crystal, symmetry, case, functional, remark, distance between Cu and its nearest neighbor P in the 0 charge state [angstrom], magnitude of the Cu displacement from its lattice site for defect charge 0 [angstrom], distance between Cu and its nearest neighbor P in the -1 charge state [angstrom], magnitude of the Cu displacement from its lattice site for defect charge -1 [angstrom], distance between Cu and its nearest neighbor P in the -2 charge state [angstrom], magnitude of the Cu displacement from its lattice site for defect charge -2 [angstrom]
Ga3AlP4, "P-43m, cubic", "Cu(Al) center, ordered alloy", DD-RSH-CAM, this charge state isn't settled, 2.32, 0.13, 2.36, 0.01, 2.31, 0.01